DFT results

hexafluoroacetylacetone (enol) adsorbed on bare rutile SnO2(110), coverage 0.78 per nm², intact | HSE06-D3//r2SCAN+rVV10 (remark: not checked against measurements; depends on the slab's thickness; at best metastable, as a reacted form is lower in r2SCAN+rVV10) | adsorption energy (negative if bound) -2.34 eV
amorphous InGaZnO4 (cooled at 3 K/ps), O atom (bonded to 1 In, 1 Ga and 1 Zn; 2.75 Å from the defect) at interstitial H (charge -1; as H on metal; nearest metals Zn at 1.7 Å, In at 1.8 Å, In at 2.8 Å, Ga at 3.3 Å and Zn at 3.5 Å) | DFT (r2SCAN) (remark: such values missed their lab check; a learned potential made the glass; usually not the lowest form at this charge) | C_Q(¹⁷O) 5.33 MHz | quadrupole asymmetry parameter η 0.38
magnesium oxide (MgO) (Fm-3m), substitutional P impurity at the Mg site, defect charge +3, carrier-phonon scattering not included | r2SCAN + T-matrix and Boltzmann transport (remark: this method missed its lab check on dopants that give free carriers; the defect's scattering is probably a little low) | lattice thermal conductivity κ_L (300 K, 1e17 defects/cm³) 53.8 W m⁻¹ K⁻¹ | lattice thermal conductivity at 300 K for a defect concentration of 1 × 10¹⁸ cm⁻³ 53.6 W m⁻¹ K⁻¹ | phonon contribution to the thermal conductivity at 300 K with 1 × 10¹⁹ defects per cm³ 51.9 W m⁻¹ K⁻¹ | lattice contribution to the thermal conductivity at 300 K with 1 × 10²⁰ defects per cm³ 42.0 W m⁻¹ K⁻¹ | κ_L at 300 K with 1 × 10²¹ defects/cm³ 24.1 W m⁻¹ K⁻¹
Hf0.5Zr0.5O2:(Al,W) in the polar Pca2₁ phase, on 6.25% and 3.12% of cation sites respectively, fully relaxed, one Zr15Hf14Al2WO64 special quasirandom structure (SQS), single-domain, x_1 along the long axis and x_3 along P, with P referenced to fluorite | DFT (r2SCAN) (remark: not checked against measurements) | C11 261 GPa | C22 376 GPa | C33 375 GPa | C23 123 GPa | C13 68 GPa | C12 102 GPa